{"formula": "AlH(CH3)2(ads) → AlH(CH3)(ads) + CH3(ads) on RuAl(100) (Al termination, Ru precoverage 22.3 nm⁻²)", "case": "slab area 1.07 × 10⁻¹⁴ cm² per cell", "xc": "harmonic transition-state theory on rev-vdW-DF2", "remark": "this method missed its lab check on clean surfaces' barriers; the barrier may be far too high, as the path may not begin at the reactant's lowest pose; the program warned about an electronic state; the layer is metastable; may be too fast, as any rise to the separated fragments isn't counted; further bonds break past the saddle", "log10 of the reactive sticking coefficient at 300 °C": 0.0}
{"formula": "a-In-Ga-O (cation ratio In:Ga = 3:1)", "case": "O atom (bonded to 3 In and 1 Ga; 2.36 Å from the defect) at an O vacancy (charge +2; the missing O was bonded to 3 In and 1 Ga; nearest metals Ga at 1.9 Å, In at 2.3 Å, In at 2.5 Å, In at 2.5 Å and In at 3.4 Å)", "xc": "HSE06 on r2SCAN geometries", "remark": "such values missed their lab check; a learned potential made the glass; includes a lasting rearrangement of the glass", "oxygen-17 quadrupolar coupling C_Q [MHz]": -2.98}
{"formula": "HgPt2Se3", "sg": "P-3m1", "case": "r2SCAN structure", "xc": "LAK + Boltzmann transport with a constant mean free path", "remark": "the same calculation in r2SCAN missed its lab check", "295 K Hall concentration (unsigned, from the mean Hall coefficient) [×10²² cm⁻³]": 0.187, "μ_Hall/ℓ (T = 295 K, MFP ℓ in nm) [cm² V⁻¹ s⁻¹]": 3.51}
{"formula": "diamond (carbon)", "case": "Mo_C, neutral charge state, spin moment 2 μB, defect density 1×10²⁰ cm⁻³", "xc": "r2SCAN + T-matrix and Boltzmann transport", "remark": "this method missed its lab check; leaves out scattering by the defect's spin or reorientation", "kL (T = 200 K) [W/(m K)]": 657, "kL (T = 400 K) [W/(m K)]": 435, "kL (T = 600 K) [W/(m K)]": 392}
{"formula": "HfSiO4 (hafnium(IV) silicate)", "sg": "I41/amd, No. 141", "case": "Si_Hf, charge 0, atom: Si with 5 O at 1.77 to 1.89 Å and 1 Si at 2.57 Å, part of the defect", "xc": "PBEsol ΔSCF on r2SCAN geometries", "remark": "such values missed their lab check; the frozen core may make Si's shifts 10 to 20% too large", "ΔEB(Si 2p) relative to the perfect crystal [eV]": 2.30}
{"formula": "(100)-oriented Si0.5Ge0.5 in the 2×1 dimer reconstruction with one chemisorbed H at every dimer atom", "case": "C atom (in C5H9N2, which has no bond to the surface; bonded to H and 2 N) of reacted 1,3-dimethylimidazol-2-ylidene (turned into C5H9N2 (with H from the slab, with no bond to the surface)), θ = 0.82 nm⁻²", "xc": "r2SCAN on r2SCAN+rVV10 geometries", "remark": "one random arrangement of the alloy; other products may be lower", "net Bader charge of the carbon atom in the ground state [e]": 0.87}
{"formula": "bare W(110) surface", "case": "reaction MoO2(acac)2 → MoO(acac)2* + O* (MoO2(acac)2 = bis(acetylacetonato)dioxomolybdenum), 1.48 nm² of surface per supercell", "xc": "r2SCAN+rVV10", "remark": "not checked against measurements; a structure isn't fully relaxed; other bonds change too", "ΔE_rxn (separated reactants → adsorbed products, surface annealed) [eV]": -7.15}
{"formula": "a-In–Ga–Zn–O with cation ratio In:Ga:Zn = 5:1:6", "case": "Zn atom (bonded to 4 O; 3.78 Å from the defect) at an O vacancy holding one H (charge -1; as H on metal; the missing O was bonded to 2 In and 2 Zn; nearest metals Zn at 1.9 Å, In at 2.1 Å, In at 2.1 Å, Zn at 2.5 Å and In at 3.2 Å)", "xc": "DFT (r2SCAN)", "remark": "not checked against measurements; a learned potential made the glass; it may ionize in a larger cell; metals trap two of the electrons, and in HSE06 such forms are almost never as stable as charge +1; without the cell's charged background, about 0.2 eV higher per unit of positive charge; with the core hole its sign may differ", "Zn 1s binding energy shift without final-state effects, relative to the Zn average in the defect-free film [eV]": -0.28, "initial-state Zn 1s core-level binding energy shift relative to the same atom in the defect-free structure [eV]": 0.39}
{"formula": "pristine Ru(0001)", "case": "O atom (bonded to H and C, and to Ru of the surface) of intact adsorbed EtOH, θ = 0.99 nm⁻²", "xc": "PBEsol ΔSCF on r2SCAN+rVV10 geometries", "Fermi-referenced O 1s XPS binding energy calibrated to a single measured peak [eV]": 532.86}
{"formula": "S substituting for Al at the RuAl(110)/Ta-terminated WC-type TaN(0001) coincidence interface", "case": "A = 1.51 nm² per solute, coincidence lattice of 6:10 surface meshes, azimuthal rotation 24.7°, TaN strained by 1.6% and -0.5%", "xc": "RPBE", "remark": "not checked against measurements; an idealized interface, with no sites tried inside the TaN", "minimum segregation energy over all sites, relative to a substitutional site in bulk RuAl (negative if bound) [eV]": -1.11}
{"formula": "single Ru adatom on Ir-substituted Cu(111) (Ir in 1/4 of the top layer)", "xc": "RPBE", "remark": "not checked against measurements; the added element's arrangement is assumed", "Ed (hopping, easiest direction) [eV]": 0.624, "activation energy for adatom exchange with a surface atom [eV]": 0.869}
{"formula": "RuTi", "sg": "Pm-3m, No. 221", "case": "Al_Ti", "xc": "optB86b-vdW on r2SCAN geometries", "remark": "not checked against measurements", "E_sol(Al), μ_Al = E_bulk(Al), μ_Ti = E_bulk(Ti) [eV]": -0.38}
{"formula": "HfN (hafnium(III) nitride)", "sg": "Fm-3m, No. 225", "case": "Ru diffusing by the vacancy mechanism, occupying the N lattice site, associated with a missing N atom", "xc": "optB86b-vdW on r2SCAN geometries", "remark": "not checked against measurements", "vacancy–solute binding energy, positive for attraction [eV]": 0.02}
{"formula": "gaseous BCl3(NHMe2)", "xc": "PBE0-D3(BJ)", "dipole moment of the molecule, μ [D]": 6.45, "energy of the highest-lying occupied molecular orbital [eV]": -7.92, "calculated frontier orbital energy gap [eV]": 7.26, "vibrational zero-point energy [kJ mol⁻¹]": 277.0, "entropy at 298 K and standard pressure [J/(mol K)]": 387, "harmonic frequency of the strongest IR band [cm^-1]": 794}
{"formula": "H interstitial near the amorphous HfO2/amorphous In3GaZn2O8 interface", "case": "3.6 Å from interface 2 in a-In3GaZn2O8, bonded to 1 O for q = +1 and to 1 In for q = -1", "xc": "DFT (r2SCAN)", "remark": "one site in one model; shallow levels aren't counted", "stable charge state q for any EF in the a-In3GaZn2O8 gap [e]": 1}
{"formula": "wurtzite gallium mononitride", "sg": "P63mc, No. 186", "case": "(Al_Ga + F_N) complex, lowest-energy configuration for each charge state", "xc": "hybrid DFT (HSE06)", "remark": "not checked against measurements", "defect relaxation volume in charge state +2 at EF = E_VBM [Å³]": 5.6, "Ω_rel for q = +2 with EF at the conduction-band minimum [Å³]": 17.8, "biaxial strain coefficient of the formation energy ((001) plane, tensile strain positive) in charge state +2, Fermi energy at the valence-band maximum [meV/%]": -161, "lowest slope of formation energy vs. tensile strain among defect orientations, uniaxial stress along [100], charge +2, Fermi level at the valence band maximum [meV/%]": -57, "upper limit over orientations of the formation energy vs. tensile strain slope, uniaxial stress along [100], charge +2, Fermi energy at the valence band edge [meV/%]": -54}
{"formula": "β-Si3N4(0001) with 6.0 NH2 and 6.0 NH per nm²", "case": "etch step (*N)2(*NH)SiF + HF(g) + H2O(g) → (*N)2SiF2···*NH2 + H2O(g) (HF adding across the Si-N back bond (to *NH), with H2O as the proton's relay; biaxially strained by +4%), 1.62 nm² cell", "xc": "HSE06-D3(BJ)//r2SCAN+rVV10", "remark": "not checked against measurements", "simultaneous adsorption energy of both reactant molecules (below zero when bound) [eV]": -1.17, "E(separated products) − E(separated reactants) [eV]": 0.09, "adsorbed product complex energy with respect to the isolated reactants [eV]": -0.48, "desorption energy E_des of the volatile product [eV]": 0.57}
{"formula": "substrate-free Hf0.5Zr0.5O2 film 6 cation layers thick, cut parallel to the (010) plane of the non-polar Pbcn crystal", "case": "cations ordered in alternating Hf and Zr planes, 1 H2O added to each face of the 26 Å² surface cell, Miller indices for a 4.9 × 5.7 × 5.2 Å cell", "xc": "one-shot HSE06 on r2SCAN+rVV10 orbitals and geometries", "remark": "not checked against measurements; it may have no barrier to the lower form; sensitive to the arrangement of H; only metastable; the k-mesh can miss a band edge", "electron affinity Eea of the termination with the higher vacuum energy, using the bulk conduction band edge [eV]": 2.21, "electron affinity χ of the lower-E_vac face, referenced to the bulk conduction band minimum [eV]": 1.82}
{"formula": "added Ru atom in a-Ta2O5", "case": "+3 charge state, Fermi level at the middle of the gap, averaged over supercells using the most stable site in each", "xc": "DD-PBE0 on r2SCAN geometries", "remark": "not checked against measurements; a learned potential made the glass", "solution energy (atomic Ru reference) [eV]": -5.19}
{"formula": "an N vacancy near the interface of Si4O5N2 on Si(001)", "case": "4.1 Å into the amorphous Si4O5N2 from interface 1, at a site bonded to 3 Si, Fermi level at the VBM of Si, against N2 molecules", "xc": "DFT (r2SCAN)", "remark": "one site in one model; not checked against measurements", "formation energy of the 0 charge state [eV]": 4.88}
{"formula": "SiO(ads) on NbSi2(10-12) with Si termination", "xc": "rev-vdW-DF2", "remark": "this method missed its lab check", "adsorption energy E_ads (negative = bound) [eV]": -2.76, "formation energy E_f with respect to gaseous H2O, SiH4 and H2 [eV]": -1.45}
{"formula": "sixfold-coordinated site on GaF3(01-12)", "case": "reaction Ga(CH3)* + F* + CH4(g) → Ga(CH3)2* + HF(g) at a top Ga atom (originally bonded to 6 F), periodic surface cell, 2.01 nm² in area", "xc": "RPBE//r2SCAN+rVV10", "remark": "not checked against measurements; a state may be metastable", "energy of reaction for ligand uptake [eV]": 1.52}
{"formula": "scission of surface-bound CHCHCC into surface-bound C2H2 and C2 on the Al/Rh termination of RhAl(110)", "xc": "harmonic transition-state theory on r2SCAN+rVV10//rev-vdW-DF2", "remark": "the same calculation in rev-vdW-DF2 missed its lab check on barriers", "log₁₀ of the forward rate constant kf (s⁻¹) at 200 °C": -2.4, "log₁₀ of the forward rate constant kf (s⁻¹) at 300 °C": 0.2, "log₁₀ of the forward rate constant kf (s⁻¹) at 400 °C": 2.1, "log10 of the reverse reaction rate per site in s⁻¹ at unit coverages and 300 °C": -1.6}
{"formula": "HfO2 in the tetragonal P42/nmc structure with Sc replacing 12.5% of the cations, charge-balanced by vacancies on 3.12% of the O sites", "case": "zero external stress, random alloy modelled by one Hf28Sc4O62 SQS", "xc": "r2SCAN+rVV10", "remark": "the tetragonal cell is distorted, and is tetragonal only on average", "density ρ [g/cm^3]": 9.766, "effective polar-mode frequency [cm^-1]": 240}